DFT results

amorphous InGaZnO$_{4}$ with a low mass density of 4.75 g cm⁻³, O atom (bonded to 1 In and 2 Zn; 2.79 Å from the defect) at an O vacancy (charge 0; the missing O was bonded to 2 Ga and 1 Zn; nearest metals Ga at 2.1 Å, Ga at 2.4 Å, Zn at 2.6 Å, In at 3.6 Å and In at 3.6 Å)
functional: r2SCAN
remark: such values missed their lab check; a learned potential made the glass
NQCC C_Q for ¹⁷O: 5.06 MHz
asymmetry η$_{Q}$ of the quadrupole coupling tensor: 0.29